{"formula": "mohite (dicopper tin trisulfide)", "case": "(010) face, film 17.1 angstroms in thickness", "xc": "GGA-PBE", "remark": "doubtful: it includes the strain energy of another functional's geometry", "surface energy γ [J m⁻²]": 0.46}
{"formula": "hexagonal lanthanum oxysulfide(101̄1) surface", "case": "film 9.3 angstroms in thickness", "xc": "r²SCAN", "surface energy γ [J m⁻²]": 0.62}
{"formula": "c-boron nitride(110) surface", "case": "film 15.3 angstroms in thickness", "xc": "r²SCAN", "surface energy γ [J m⁻²]": 2.98}
{"formula": "ordered AlAs₀.₅Sb₀.₅(112̄0) surface", "sg": "P3m1, trigonal", "case": "film 6.3 angstroms in thickness", "xc": "GGA-PBE", "surface energy γ [J m⁻²]": 0.53}
{"formula": "potassium sodium lithium telluride KNaLi₂Te₂", "sg": "Pmma, orthorhombic", "case": "(110) face, film 7.0 angstroms in thickness", "xc": "GGA-PBEsol", "surface energy γ [J m⁻²]": 0.38}
{"formula": "GeSiC2", "sg": "R3m", "case": "(11-20) surface, 9.5 Å film", "xc": "GGA-PBE", "surface energy γ [J m⁻²]": 1.75}
{"formula": "silica (SiO₂)", "sg": "Cc, monoclinic", "case": "(010) face, film 4.4 angstroms in thickness", "xc": "GGA-PBEsol", "remark": "doubtful: it includes the strain energy of another functional's geometry", "surface energy γ [J m⁻²]": 0.54, "measured": "SiO2 (amorphous): mean surface energy = 0.259 J/m² (296 K, surface in air, HF solution calorimetry)"}
{"formula": "silver (Ag)", "sg": "Fm3̄m, cubic", "case": "(001) face, film 16.0 angstroms in thickness", "xc": "r²SCAN", "remark": "doubtful: it includes the strain energy of another functional's geometry", "surface energy γ [J m⁻²]": 0.96, "measured": "Ag (Fm-3m): mean surface energy = 1.1 J/m²"}
{"formula": "Pd2AgSn2", "sg": "P3m1", "case": "(11-20) surface, 6.7 Å film", "xc": "GGA-PBE", "remark": "doubtful: it includes the strain energy of another functional's geometry", "surface energy γ [J m⁻²]": 0.80}
{"formula": "WSiC₂(112̄0) surface", "sg": "P3m1, trigonal", "case": "film 7.7 angstroms in thickness", "xc": "GGA-PBE", "remark": "doubtful: it includes the strain energy of another functional's geometry", "surface energy γ [J m⁻²]": 2.10}
{"formula": "Fe₂PtNi₃ intermetallic", "sg": "P4/mmm, tetragonal", "case": "(110) face, film 7.3 angstroms in thickness", "xc": "GGA-PBEsol", "surface energy γ [J m⁻²]": 2.41}
{"formula": "Sc₄O₃Se₂S(100) surface", "sg": "C2, monoclinic", "case": "film 17.5 angstroms in thickness", "xc": "r2SCAN+D3(BJ)", "remark": "doubtful: the cells may differ in a second way, such as a distortion that only some of them made, so their differences needn't come from the stated change", "surface energy γ [J m⁻²]": 0.05}